Computed values

LDA on PBEsol geometries gives a random distribution of interstitial oxygen in titanium silicide TiSi [#62] (6.2 for every 100 atomic sites of the perfect crystal) a g(EF), electronic density of states per atom at the Fermi level of 0.39 states/(eV atom).

GGA-PBEsol predicts that a random distribution of interstitial nitrogen in titanium silicide TiSi2 [#70] (6.2 for every 100 atomic sites of the perfect crystal) has a g(EF), electronic density of states per atom at the Fermi level of 0.38 states/(eV atom).